Computed values

Crystal	Symmetry	Case	Theory	Remark	Result
Zr3Pd2Al	P4/mmm	Hf substituting for Zr (next to 4 Al, 4 Pd and 4 Zr), 1 in 12	rev-vdW-DF2	-	density of electronic states g(E) within roughly 0.4 eV on either side of the Fermi level 0.883 states/eV per atom
silver trifluoride	Im-3	-	TM	-	density of electronic states g(E) within roughly 0.4 eV on either side of the Fermi level 0.251 states/eV per atom
LaPt3B	P4mm	Au substituting for Pt (9-fold site), 16.7% Au	PBEsol	-	density of electronic states g(E) within roughly 0.4 eV on either side of the Fermi level 0.395 states/eV per atom
MgMn6P4	P-6m2	-	r2SCAN+rVV10	-	density of electronic states g(E) within roughly 0.4 eV on either side of the Fermi level 0.424 states/eV per atom; spin polarisation of the electronic states near the Fermi level -0.62 %; largest on-site spin moment 2.844 Bohr magnetons
NbMoCo2Si2	Pmn21	-	LDA	-	density of electronic states g(E) within roughly 0.4 eV on either side of the Fermi level 0.645 states/eV per atom
Al1 C2 Sn1 Ti4	P-6m2	neutral Al vacancy defect, 32 atoms per supercell	AM05	-	density of electronic states g(E) within roughly 0.4 eV on either side of the Fermi level 0.536 states/eV per atom
CaPtP	P-3m1	neutral Pt vacancy, 54-atom cell	PBEsol	doubtful	density of electronic states g(E) within roughly 0.4 eV on either side of the Fermi level 0.506 states/eV per atom
Ca3 O6 Ta1	R-3	neutral Ta vacancy defect (site 2 of 2), 40 atoms per supercell	BEEF-vdW	-	density of electronic states g(E) within roughly 0.4 eV on either side of the Fermi level 0.111 states/eV per atom
Co1 N1 Pt1 Sr2	P4/mmm	neutral Sr vacancy defect, 30 atoms per supercell	AM05	-	density of electronic states g(E) within roughly 0.4 eV on either side of the Fermi level 0.710 states/eV per atom
Ag2 Pd5 Te1	I4mm	-	r²SCAN	-	density of electronic states g(E) within roughly 0.4 eV on either side of the Fermi level 0.422 states/eV per atom
Ag2 Hg1 Se2 Sn1 Te2	Fmm2	Ga at the Sn position, substitution level 1/4	PBEsol	-	density of electronic states g(E) within roughly 0.4 eV on either side of the Fermi level 0.241 states/eV per atom
Bi1 Cu1 Zn1	F-43m	-	HSE06	-	density of electronic states g(E) within roughly 0.4 eV on either side of the Fermi level 0.258 states/eV per atom